Formula	Symmetry	Case	Method	Remark	p contribution to the site's PAW-sphere spin magnetisation [electrons]
zinc-blende GaAs	-	N-Si pair (N_As–Si_Ga), charge 0, spin 1/2, about Cs symmetry, nucleus: N with 1 Si at 1.83 Å and 3 Ga at 2.14 to 2.16 Å, part of the defect, 1.83 Å from the atom with the most spin	HSE	this charge is never the stable one; probably depends on the cell's size	-0.006
monoclinic ZrO2	P21/c	Ga-N pair (Ga_Zr–N_O), charge +3, spin 1/2, on the O site with 3 Zr at a mean 2.09 Å, about C1 symmetry, nucleus: O with 1 N at 1.29 Å and 2 Zr at 2.18 to 2.43 Å, 1.29 Å from the atom with the most spin	HSE	-	0.192
β-Ga2O3	C2/m	Mg on Ga's site next to Mg on Ga's site, charge 0, spin 1, on the Ga site with 4 O at a mean 1.84 Å and the Ga site with 6 O at a mean 2.00 Å, about C1 symmetry, nucleus: O with 3 Ga at 1.87 to 2.02 Å, 3.96 Å from the atom with the most spin	HSE	-	0.218
corundum (Al2O3)	-	Zn-vacancy pair (Zn_Al–Vac_Al), charge -1, spin 3/2, about C1 symmetry, nucleus: O with 4 Al at 1.86 to 2.07 Å, 2.28 Å from the atom with the most spin	HSE	the ground state is unsure	0.124
polar orthorhombic HfO2	Pca21	C-C pair (C_O–C_O), charge -1, spin 1/2, on the O site with 4 Hf at a mean 2.18 Å and the O site with 4 Hf at a mean 2.18 Å, about C1 symmetry, nucleus: O with 4 Hf at 2.12 to 2.22 Å, 2.83 Å from the atom with the most spin	HSE	the electron may be partly the host's own	0.006
wurtzite GaN	-	substitutional Ca impurity at the Ga site, charge 0, spin 1/2, about Cs symmetry, nucleus: N with 3 Ga at 1.96 to 1.98 Å and 1 Ca at 2.26 Å, with the most spin	HSE	-	0.505
cubic Y2O3	-	H-H pair (H_i–H_i), charge +1, spin 1/2, about C1 symmetry, nucleus: O with 4 Y at 2.26 to 2.33 Å and 1 H at 2.33 Å, 2.33 Å from the atom with the most spin	HSE	this charge is never the stable one	0.086
ZrSiO4	I41/amd	P-P pair (P_Si–P_Si), charge +1, spin 1/2, about Cs symmetry, nucleus: O with 1 P at 1.52 Å and 2 Zr at 2.27 to 2.34 Å, 2.27 Å from the atom with the most spin	HSE	this charge is never the stable one	-0.001
B4 ZnO	-	Cu-N pair (Cu_Zn–N_O), charge -1, spin 1/2, about C3v symmetry, nucleus: N with 1 Cu at 1.87 Å and 3 Zn at 1.92 Å, part of the defect, 1.87 Å from the atom with the most spin	HSE	-	0.119
low quartz (SiO2)	-	P-Zr pair (P_Si–Zr_Si), charge 0, spin 1/2, about C1 symmetry, nucleus: O with 1 P at 1.58 Å and 1 Zr at 1.99 Å, 1.58 Å from the atom with the most spin	HSE	this charge is never the stable one	0.012
wurtzite AlN	P63mc	Mg-vacancy pair (Mg_Al–Vac_Al), charge -1, spin 3/2, about Cs symmetry, nucleus: N with 3 Al at 1.86 to 1.89 Å, 3.49 Å from the atom with the most spin, mean of 2 alike	HSE	-	0.484